[DFT-r2SCAN] YBeB (P63/mmc): formation enthalpy = -0.3 eV/atom
[r2SCAN+rVV10] AgTlSe (Pnma, no. 62): K0 = 52 GPa
[DFT-PBE] Heusler GaZrNi2: K0 = 152 GPa
[DFT-r2SCAN] NiPaGe (F-43m, no. 216): magnetic moment per atom = 0.2 Bohr magnetons per atom
[r2SCAN+U] Ni4Na3O8 (P2/m, no. 10): formation enthalpy = -1.3 eV/atom
[DFT-PBE] lead hexafluorosilicate (R-3m, no. 166): density = 5.67 g cm⁻³, energy above the convex hull of competing phases = -13 meV/atom, atomization energy per atom = 4.68 eV/atom
[optB86b-vdW] BiCaO2Br (I4mm, no. 107): formation enthalpy = -2.1 eV/atom
[DFT-r2SCAN] Ag13Mg7 (Imm2, no. 44): atomic volume = 18 Å3/atom
[DFT-HSE06] Sc2K2GeSe5 (R3m, no. 160): computed energy band gap = 1.8 eV
[r2SCAN+rVV10] Mn2NaKO4 (Pmmn, no. 59): formation enthalpy = -2.1 eV/atom
[DFT-r2SCAN] Ga4Cu3TlO12 (C2/m, no. 12): atomic volume = 12 Å3/atom
[DFT-r2SCAN] AlSbOF4 (P21, no. 4): K0 = 27 GPa
[DFT-r2SCAN] Be2P3O6F7 (R32, no. 155): formation enthalpy = -2.8 eV/atom
[DFT-PBE] Bi3Gd3O8Cl2 (P4mm, no. 99): density = 7.67 g cm⁻³, energy above the convex hull of competing phases = 18 meV/atom, atomization energy per atom = 5.21 eV/atom
[DFT-r2SCAN] Al2TiSi (I4/mmm, no. 139): formation enthalpy = -0.4 eV/atom
[DFT-r2SCAN] Ba3PBr3 (Cmmm, no. 65): K0 = 24 GPa